PBEsol gives the (111) facet of cubic cesium hexabromouranate(IV) in Fm3̄m, no. 225 (12.7 Å thick layer) a largest spin moment on one atom of 1.907 μB. PBEsol gives a neutral Cu-on-Y antisite in Y3NiCu2Al3 in P31m (27-atom cell) a density of states within about 0.4 eV of the Fermi level of 0.691 states/eV per atom. HSE03+SOC gives the (001) monoclinic AuCuSeS₃ surface in P2₁/m, no. 11 (22.9 Å thick layer) a calculated smallest direct gap of 1.526 eV. r2SCAN gives Mg incorporated on the Ta sublattice in trigonal tantalum disilicide in P3₁12, no. 151 (substituted fraction x = 1/9) a density of states within about 0.4 eV of the Fermi level of 0.260 states/eV per atom. HSE06 predicts that the (100) tetragonal Hf₂PdCu₂ surface in P4/mbm, no. 127 (13.6 Å thick layer) has a density of states within about 0.2 eV of the Fermi level of 0.614 states/eV per atom. TASK gives a neutral vacant Ag site (next to 12 Ag) in cubic RhAg₇ in Fm3̄m, no. 225 (supercell size: 32 atoms) a density of states within about 0.4 eV of the Fermi level of 0.383 states/eV per atom. HSE06 gives a (010)-oriented film of thallium fluoride (t ≈ 9 Å, outermost Tl atoms replaced with Cs) a calculated smallest direct gap of 4.380 eV. PBEsol predicts that Au incorporated on the Cu sublattice in tetragonal Ti₂CuSn in P4/mmm, no. 123 (substituted fraction x = 1/8) has a substitution energy of -0.58 eV.